{"formula": "orthorhombic Na2SO4 (001)", "sg": "#70", "xc": "r2SCAN+rVV10", "remark": "about 2.2 eV less on a face of like energy", "semilocal IP [eV]": 7.54, "semilocal EA [eV]": 1.54}
{"formula": "Na2Ba3O4", "sg": "P-3m1", "case": "(0001) surface", "xc": "r2SCAN+rVV10", "remark": "the crystal distorts in a learned potential", "semilocal IP [eV]": 2.45, "semilocal EA [eV]": -0.73}
{"formula": "orthorhombic BiZnF7 (010)", "sg": "#74", "xc": "r2SCAN+rVV10", "semilocal IP [eV]": 10.09, "semilocal EA [eV]": 8.50}
{"formula": "pyrochlore Lu2Ge2O7 (211)", "case": "against: GaAs", "xc": "r²SCAN", "remark": "a learned potential puts a cut that couldn't be used 0.41 J/m² lower", "semilocal IP [eV]": 7.00, "semilocal EA [eV]": 2.99}
{"formula": "W2Re2O13", "sg": "C2", "case": "(001) surface", "xc": "r2SCAN+U+rVV10", "semilocal IP [eV]": 8.84, "semilocal EA [eV]": 5.88}
{"formula": "rhombohedral Ba2NF (10-14)", "sg": "#166", "xc": "r2SCAN+rVV10", "semilocal IP [eV]": 2.14, "semilocal EA [eV]": 1.04}
{"formula": "trigonal LiGe6(BF4)N6F6 (0001)", "sg": "#147", "case": "atoms: as cut", "xc": "r2SCAN+rVV10", "semilocal IP [eV]": 10.59, "semilocal EA [eV]": 9.69}
{"formula": "orthorhombic Li2Si4O9 (100)", "sg": "#26", "xc": "r2SCAN+rVV10", "semilocal IP [eV]": 6.97, "semilocal EA [eV]": 1.02}
{"formula": "trigonal Cr2TiO8 (0001)", "sg": "#164", "xc": "r2SCAN+U+rVV10", "semilocal IP [eV]": 8.78, "semilocal EA [eV]": 6.86}
{"formula": "monoclinic GeSi2O6 (110)", "sg": "#15", "case": "atoms: as cut, against: GaAs", "xc": "r2SCAN+rVV10", "semilocal IP [eV]": 9.56, "semilocal EA [eV]": 4.30, "semilocal CBO vs. GaAs [eV]": -0.21, "semilocal valence band offset (hole barrier) from GaAs [eV]": 4.43, "minimum band offset relative to GaAs (semilocal DFT) [eV]": -0.21}
{"formula": "monoclinic NiSe2O7 (001)", "sg": "#4", "xc": "r2SCAN+U+rVV10", "semilocal IP [eV]": 9.06, "semilocal EA [eV]": 5.78}
{"formula": "tetragonal RbMgAs (100)", "sg": "#129", "case": "atoms: as cut", "xc": "r2SCAN+rVV10", "semilocal IP [eV]": 3.95, "semilocal EA [eV]": 2.30}